Computed values

formula, space group, theory, harmonic mean of the directional hole effective masses [m_e]
B3Ga3In2N8, "Pm, #6", GGA-PBEsol, 0.551